{"compound": "MoCoGe", "system": "(001)-oriented slab, thickness ≈ 14 Å, indices referred to the ordered cell, Hf substituted for the outermost Mo", "method": "r2SCAN", "spin polarisation near the Fermi level [%]": 6.50, "largest spin moment on one atom [μB]": 1.262}
{"compound": "paramontroseite VO2", "system": "Hf_{V} defect, 1 out of 8", "method": "optPBE-vdW", "spin polarisation near the Fermi level [%]": 91.34, "net spin moment of the cell [μB]": 7}
{"compound": "Cu6MnO8", "space_group": "I4/mmm, No. 139", "system": "Bi_{Cu} defect, 1 out of 12", "method": "r2SCAN", "remark": "doubtful: the cells may be in different spin or electronic states, so their differences needn't come from the stated change", "spin polarisation near the Fermi level [%]": 23.77, "net spin moment of the cell [μB]": 13.94}
{"compound": "V3Co13", "space_group": "Amm2, No. 38", "system": "H_{i}^{0} defect, 32 atoms/cell", "method": "PBEsol", "remark": "doubtful: the average over energy may be far from the value at the Fermi level itself, and can even change the other way", "spin polarisation near the Fermi level [%]": -22.76}
{"compound": "MgW4Ir5", "space_group": "P4/mmm", "system": "Cr substituting for W (site 1 of 2), 1 in 16", "method": "PBEsol", "spin polarisation near the Fermi level [%]": -0.45, "largest spin moment on one atom [μB]": 0.893}
{"compound": "GdH3", "space_group": "P-3c1, No. 165", "method": "PBEsol", "remark": "doubtful", "spin polarisation near the Fermi level [%]": 2.60}
{"compound": "Pd5Ni", "space_group": "R32", "system": "(10-10) surface, 6.7 Å film", "method": "HSE06", "remark": "doubtful", "spin polarisation near the Fermi level [%]": -61.76}
{"compound": "Ba2SrV3O9", "space_group": "P-3m1, No. 164", "method": "rVV10", "remark": "doubtful: the k-mesh, or the interpolation on it, may be too coarse", "spin polarisation near the Fermi level [%]": 14.98, "largest spin moment on one atom [μB]": 0.260}
{"compound": "V3Co4Ga", "space_group": "Fmmm, No. 69", "method": "r2SCAN", "spin polarisation near the Fermi level [%]": 87.46, "largest spin moment on one atom [μB]": 1.307}
{"compound": "PtNiO2", "space_group": "R-3m, No. 166", "system": "(11-20) facet, film 7.1 angstroms in thickness", "method": "PBEsol", "remark": "not the ground state; doubtful", "spin polarisation near the Fermi level [%]": 23.68}
{"compound": "MnAu2Ag6", "space_group": "C2/m", "method": "HLE17", "remark": "doubtful", "spin polarisation near the Fermi level [%]": -21.19}
{"compound": "Fe2NiAs", "space_group": "I4/mmm, No. 139", "system": "(100) facet, film 7.0 angstroms in thickness", "method": "LDA", "remark": "doubtful", "spin polarisation near the Fermi level [%]": -33.89}